| Crystal | Symmetry | System | Theory | Remark | Result |
|---|---|---|---|---|---|
| Li2NaTa3O9 | P-3m1 | - | DFT-PBEsol | - | m<sub>h</sub>* (harmonic average over directions) 1.700 m0 |
| AgRh3Cu6 | Pm | - | PET-OMat-S (machine-learned potential) | - | bulk modulus K 158 GPa |
| YCuZn4 | R3m | - | DFT (r2SCAN) | - | density of electronic states g(E) within roughly 0.2 eV on either side of the Fermi level 0.464 states/eV per atom |
| YCu3As2 | P-3m1 | - | PET-OMAD-S (machine-learned potential) | without LO-TO splitting | highest optical phonon frequency at Γ 208 cm-1 |
| Li2MgH4 | I4/mmm | - | DFT (r2SCAN) | without LO-TO splitting | highest optical phonon frequency at Γ 1671 cm-1 |
| MgY3N | Pm-3m | -3% biaxial strain in the (001) plane | SCAN | - | E(ε) − E(0) 22.26 meV atom⁻¹; average in-plane stress (tensile positive) -5.412 GPa |
| TlSnBr3 | R-3 | - | rVV10 | - | cell volume per atom 38.2 Å³ per atom |
| HfZrTi<sub>2</sub>N<sub>2</sub> | Pm, monoclinic | - | PET-MAD-S 1.6 (machine-learned potential) | - | bulk modulus K 178 GPa |
| GeSnTeSe | Cm, monoclinic | - | DFT (r2SCAN) | doubtful | m<sub>h</sub>* (harmonic average over directions) 0.268 m0 |
| BeMn<sub>3</sub>O<sub>6</sub> | R3, rhombohedral | - | DFT (r2SCAN) | - | E<sub>f</sub> -2.20 eV per atom |
| LiGePSe | R3m, rhombohedral | - | hybrid DFT (HSE06) | - | lowest optical-branch frequency at the BZ center (negative for an imaginary mode) 63.62 cm-1 |
| BeZn<sub>4</sub>SeTe<sub>4</sub> | Imm2, orthorhombic | under biaxial strain of +0.5% in the (100) plane | DFT-PBEsol | - | static ε<sub>r</sub> 10.9 |